Computed values

With r²SCAN, we obtain for Ca₂Pd₇InP₃ in I4̄m2 an electrons per atom (filled shells, P 3p) of 4.0 and a band centre from the Fermi level (filled shells, P 3p) of -4.01 eV.

With r2SCAN+U, we obtain for EuCr(PO₄)₂ in C2/c an electrons per atom (filled shells, P 3p) of 1.0, a band centre from the Fermi level (filled shells, P 3p) of -6.05 eV, an electrons per atom (filled shells, O 2p) of 5.0 and a band centre from the Fermi level (filled shells, O 2p) of -3.79 eV.

With r2SCAN+rVV10, we obtain for C₇H₉N in C2/c an electrons per atom (filled shells, C 2p) of 2.9, a band centre from the valence band top (filled shells, C 2p) of -4.25 eV, an electrons per atom (filled shells, H 1s) of 0.7, a band centre from the valence band top (filled shells, H 1s) of -4.60 eV, an electrons per atom (filled shells, N 2p) of 3.4 and a band centre from the valence band top (filled shells, N 2p) of -2.76 eV.

Calculations on LiNiZnGa in F4̄3m with r²SCAN yield an electrons per atom (filled shells, Ga 4p) of 3.1 and a band centre from the Fermi level (filled shells, Ga 4p) of -3.20 eV.

Calculations on Ta₃Ni₂₀B₆ in Fm3̄m with r²SCAN yield an electrons per atom (filled shells, Ta 5d) of 4.0, a band centre from the Fermi level (filled shells, Ta 5d) of -3.47 eV, an electrons per atom (filled shells, Ni 3d) of 8.8, a band centre from the Fermi level (filled shells, Ni 3d) of -2.39 eV, an electrons per atom (filled shells, B 2p) of 2.8 and a band centre from the Fermi level (filled shells, B 2p) of -4.84 eV.

With r²SCAN, we obtain for MgRh₄Ge₆ in I4̄2m an electrons per atom (filled shells, Rh 4d) of 8.4, a band centre from the Fermi level (filled shells, Rh 4d) of -3.56 eV, an electrons per atom (filled shells, Ge 4s) of 1.5, a band centre from the Fermi level (filled shells, Ge 4s) of -9.15 eV, an electrons per atom (filled shells, Ge 4p) of 2.6 and a band centre from the Fermi level (filled shells, Ge 4p) of -3.88 eV.

With r²SCAN, we obtain for CsBeUN3 in P21/m an electrons per atom (filled shells, N 2p) of 3.9 and a band centre from the valence band top (filled shells, N 2p) of -2.03 eV.

Calculations on AgPdF4 in C2/c with r²SCAN yield an electrons per atom (filled shells, Ag 4d) of 9.8, a band centre from the valence band top (filled shells, Ag 4d) of -1.05 eV, an electrons per atom (filled shells, Pd 4d) of 8.0, a band centre from the valence band top (filled shells, Pd 4d) of -3.05 eV, an electrons per atom (filled shells, F 2p) of 5.6 and a band centre from the valence band top (filled shells, F 2p) of -4.28 eV.

Calculations on MnNbOF₅·4H₂O in P2₁ with r2SCAN+U+rVV10 yield an electrons per atom (filled shells, H 1s) of 0.3, a band centre from the valence band top (filled shells, H 1s) of -8.19 eV, an electrons per atom (filled shells, F 2p) of 5.6 and a band centre from the valence band top (filled shells, F 2p) of -4.97 eV.

With r²SCAN, we obtain for stannite Cu₂CdSnSe₄ an electrons per atom (filled shells, Sn 5p) of 2.0, an electrons per atom (filled shells, Se 4p) of 4.8 and a band centre from the Fermi level (filled shells, Se 4p) of -3.64 eV.

With r²SCAN, we obtain for Ag₂Mn₂InS₆ in C2/m an electrons per atom (filled shells, Ag 4d) of 9.8, a band centre from the Fermi level (filled shells, Ag 4d) of -3.70 eV, an electrons per atom (filled shells, Mn 3d) of 5.2, a band centre from the Fermi level (filled shells, Mn 3d) of -3.61 eV, an electrons per atom (filled shells, In 5s) of 0.9 and a band centre from the Fermi level (filled shells, In 5s) of -6.92 eV.

With r²SCAN, we obtain for CrPt₈ in I4/mmm an electrons per atom (filled shells, Cr 3d) of 4.8, a band centre from the Fermi level (filled shells, Cr 3d) of -2.27 eV, an electrons per atom (filled shells, Pt 5d) of 8.9 and a band centre from the Fermi level (filled shells, Pt 5d) of -3.53 eV.